Simulation summary

Q: What does Boltzmann equation in r2SCAN+rVV10 give for Cu₂SrGeS₄ [P3₂21]?
A: The share of the lattice thermal conductivity that is tunnelling between modes at 300 K by the Boltzmann equation in r2SCAN is 11.73 %, the ratio of the lattice thermal conductivity in r2SCAN with dispersion forces at 300 K in the best direction to that in the worst is 1.09, the lattice thermal conductivity in r2SCAN with dispersion forces at 300 K in the worst direction is 1.80 W/(m K), the mean width of the phonons, as a share of their frequency, in r2SCAN with dispersion forces at 300 K is 3.8 % and the mean lattice thermal conductivity at 300 K by the Boltzmann equation in r2SCAN is 1.91 W/(m K).

Q: What does the Wannier-Mott model (on r2SCAN's masses and permittivity) give for Al₅As₃S₃ [Cm] (remark: by the Wannier-Mott model)?
A: The calculated binding energy of the exciton that the optical gap counts is 0.08 eV.

Q: What does r2SCAN+rVV10 give for In₄AsTe₃ [I4/mmm]?
A: The net magnetic moment is 0.0 μB per atom.

Task: estimate the DFT (r2SCAN) result for Th3CoPd2 [Cmcm] (no spin).
Answer: formation energy -0.6 eV per atom

Q: What does r2SCAN0, of the electrons alone, at long wavelengths give for MgLu₂S₄ thiospinel?
A: The birefringence is 0.000 and the refractive index is 2.147.

Q: What does r2SCAN, Reuss's bound at 300 K give for TiB [Cmcm]?
A: The Reuss bulk modulus at 300 K by r2SCAN is 206.4 GPa.

Q: What does DFT (r2SCAN) give for ScNi4In [F-43m]?
A: The bulk modulus is 164 GPa.

Task: estimate the Boltzmann equation in r2SCAN+U result for orthorhombic VPO₄ [Cmcm].
Answer: share of the lattice thermal conductivity that is tunnelling between modes at 300 K by the Boltzmann equation in r2SCAN+U 1.26 % and mean width of the phonons, as a share of their frequency, in r2SCAN+U at 300 K 0.9 %

Task: estimate the r2SCAN+U result for Ca3MnO4 [C2/m].
Answer: formation energy -2.9 eV per atom

Task: estimate the DFT (r2SCAN) result for anti-K2NiF4-type Bi₂Ca₄O.
Answer: net magnetic moment 0.0 μB per atom

Q: What does r2SCANh give for LiNaO₂ [P6₃/mmc]?
A: The calculated least direct gap is 3.36 eV, the density is 2.59 g/cm³ and the energy above competing phases is -24 meV/atom.

Q: What does DFT (r2SCAN) give for Sn₂Co₂Sc [Pmmn]?
A: The net magnetic moment is 0.0 μB per atom.

Task: estimate the DFT (r2SCAN) result for Ti4C3S [P63/mmc].
Answer: volume 11 Å³ per atom

Q: What does DFT (r2SCAN) give for Al₂Zn₁₅Sc₂ [R3̄m]?
A: The density is 6.51 g/cm³, the energy above competing phases is 8 meV/atom, the cohesive energy is 2.16 eV/atom and the states at Fermi level is 0.19 per eV per atom.

Q: What does r2SCAN with the coupling to phonons give for Ti3GeN [Cmcm]?
A: The Sommerfeld coefficient γ in r2SCAN, with any correction for spin-orbit coupling is 7.14 mJ/(mol K²).

Q: What does r2SCAN+rVV10 give for the (023) Sc₄TeS₂ surface [Cmcm]?
A: The work function is 3.2 eV.

Task: estimate the r2SCAN+rVV10 result for TiSe₃ [P2₁/m].
Answer: volume 22 Å³ per atom

Q: What does DFT (r2SCAN) give for Ti₃MgN₄ [R3̄m] (spin-orbit: if heavy)?
A: The logarithmic mean energy of the phonons that couple is 28.8 meV, the London penetration depth without defects in r2SCAN, with any correction for spin-orbit coupling is 69 nm, the coherence length without defects in r2SCAN, with any correction for spin-orbit coupling is 45 nm, the spread of the superconducting gap over the Fermi surface in r2SCAN, with any correction for spin-orbit coupling is 55 % and the product of λ and the phonons' mean square energy in r2SCAN, with any correction for spin-orbit coupling is 1041 meV².

Task: estimate the hybrid DFT (HSE06) result for LiSbO3 [Pnna].
Answer: electronic permittivity 3.40, lowest optical vibration at Γ 79 cm⁻¹ and highest vibration at Γ, with the longitudinal shift 812 cm⁻¹

Task: estimate the phonons alone in r2SCAN, at 300 K result for IrY₆S₅ [C2/m].
Answer: mean free path of electrons at 300 K in r2SCAN 2.5 nm

Task: estimate the r2SCANh result for Al₃InAs₄ [P4̄3m].
Answer: formation energy -0.6 eV per atom

Q: What does r2SCAN+rVV10 give for TiZrS₆ [Pm]?
A: The electrons' distance to the next band at their edge is 0.64 eV, the holes' least distance to the next band, among the states near their edge is 0.05 eV, the hole mass in the lightest direction is 0.43 mₑ, the hole mass in the heaviest direction is 24.24 mₑ, the distance from the holes' edge to the other spin's is 0.00 eV and the holes' distance to the next band at their edge is 0.17 eV.

Task: estimate the hybrid DFT (HSE06) result for CaTi2O4 [Cmcm] (remark: without scattering by spins).
Answer: lattice thermal conductivity along a at 300 K by the Boltzmann equation in HSE06 13.47 W/(m K), lattice thermal conductivity along b at 300 K by the Boltzmann equation in HSE06 10.96 W/(m K), lattice thermal conductivity along c at 300 K by the Boltzmann equation in HSE06 10.62 W/(m K), mean lattice thermal conductivity with one isotope of each element at 300 K by the Boltzmann equation in HSE06 11.81 W/(m K) and lattice thermal conductivity in its best direction at 300 K by the Boltzmann equation in HSE06 13.47 W/(m K)

Task: estimate the DFT (r2SCAN) result for Sn₂PdNi [Pmc2₁].
Answer: volume 18 Å³ per atom